Cl₂O₂Os in Fmmm by vdW-DF-cx (remark: doubtful: the average over energy may be far from the value at the Fermi level itself, and can even change the other way) => DOS within ~0.4 eV of EF 0.652 states/eV per atom
HfTe₂ in C2/m by GAM => DOS within ~0.4 eV of EF 0.264 states/eV per atom
Ir₃Zn₂ in R3̄m, Zn-site Au (Au_Zn), 1 in every 14 substituted by HSE06 hybrid DFT => DOS within ~0.4 eV of EF 0.439 states/eV per atom
Ag₅Al₇Sr in Cm, neutral Al vacancy (V_Al) (next to 4 Ag, 9 Al and 1 Sr), 26-atom simulation cell by HSE06 hybrid DFT => DOS within ~0.4 eV of EF 0.260 states/eV per atom
IrAgBi2O8 in P2/m, Se substituting for Bi, 1 in 4 by HSE06 hybrid DFT => DOS within ~0.4 eV of EF 0.369 states/eV per atom
CuPd₄Sn in C2/m, neutral Cu vacancy (V_Cu), 36-atom simulation cell by DFT (PBEsol) => DOS within ~0.4 eV of EF 0.506 states/eV per atom
AlCo₂Fe in Fm3̄m, Fe-site Pt (Pt_Fe), 1 in every 8 substituted by r2SCAN meta-GGA => DOS within ~0.4 eV of EF 0.380 states/eV per atom, spin polarization near the Fermi level -5.13 %, net spin magnetization integrated over the cell 38.07 μB, largest atomic spin magnetic moment 2.889 μB
Ni₄RhSc in F4̄3m, neutral Sc antisite on the Rh site (Sc_Rh), 24-atom simulation cell by HSE06 hybrid DFT => DOS within ~0.4 eV of EF 0.541 states/eV per atom, spin polarization near the Fermi level -52.25 %, net spin magnetization integrated over the cell 8.451 μB, largest atomic spin magnetic moment 0.733 μB
C₃Nb₂Ti in C2/m by r²SCAN+rVV10 => DOS within ~0.4 eV of EF 0.322 states/eV per atom
FeIrRuSi in F4̄3m by HISS => DOS within ~0.4 eV of EF 0.324 states/eV per atom, spin polarization near the Fermi level 4.28 %, largest atomic spin magnetic moment 3.653 μB
CGe₆Si in P1 by r2SCAN meta-GGA => DOS within ~0.4 eV of EF 0.091 states/eV per atom
GaTiZnZr in I4̄m2 by DFT (PBEsol) => DOS within ~0.4 eV of EF 0.771 states/eV per atom
Ni6Mn5Fe in C2/m by HSE06 hybrid DFT => DOS within ~0.4 eV of EF 0.305 states/eV per atom, spin polarization near the Fermi level -30.02 %, largest atomic spin magnetic moment 3.770 μB
CoPtSnU₂ in Pmc2₁ by DFT (PBEsol) => DOS within ~0.4 eV of EF 2.068 states/eV per atom, spin polarization near the Fermi level 53.48 %, largest atomic spin magnetic moment 1.490 μB
Al₈Si in I4/mmm, Al-site Cd (Cd_Al) (next to 10 Al and 2 Si), 1 in every 64 substituted by DFT (PBEsol) => DOS within ~0.4 eV of EF 0.410 states/eV per atom
Cu₂GeSe₃ in P31m by DFT (PBEsol) => DOS within ~0.4 eV of EF 0.461 states/eV per atom
AgPd₃Zn in C2/m, Ag-site Au (Au_Ag), 1 in every 6 substituted by HSE06 hybrid DFT (remark: doubtful: the cells may differ in a second way, such as a distortion that only some of them made, so their differences needn't come from the stated change) => DOS within ~0.4 eV of EF 0.232 states/eV per atom
Ga₂NTi₃ in P4₁32 by r²SCAN+SOC => DOS within ~0.4 eV of EF 0.683 states/eV per atom
CoIrW₂ in P4/mmm, neutral Ir antisite on the W site (Ir_W), 32-atom simulation cell by BEEF-vdW => DOS within ~0.4 eV of EF 0.640 states/eV per atom
NbNiPt in Pmmn by r2SCAN meta-GGA => DOS within ~0.4 eV of EF 0.633 states/eV per atom
S₅Se₃VW₃ in P3m1 by rVV10 => DOS within ~0.4 eV of EF 0.173 states/eV per atom, spin polarization near the Fermi level -24.71 %, largest atomic spin magnetic moment 0.791 μB
AlCu₃ in P3m1, Al-site Ga (Ga_Al) (site 1 of 2), 12.5% Ga-doped by r2SCAN meta-GGA (remark: doubtful: the k-mesh, or the interpolation on it, may be too coarse) => DOS within ~0.4 eV of EF 0.281 states/eV per atom
MnAu2Al in P4/mmm, neutral Mn vacancy, 32-atom cell by r²SCAN+rVV10 (remark: not the ground state) => DOS within ~0.4 eV of EF 0.387 states/eV per atom, spin polarization near the Fermi level -24.86 %, net spin magnetization integrated over the cell 29.87 μB, largest atomic spin magnetic moment 4.307 μB
Hg₃MnSe₄ in P4̄3m, Mn-site Fe (Fe_Mn), 1 in every 4 substituted by r2SCAN meta-GGA => DOS within ~0.4 eV of EF 0.110 states/eV per atom, spin polarization near the Fermi level -78.63 %, net spin magnetization integrated over the cell 19.03 μB, largest atomic spin magnetic moment 4.373 μB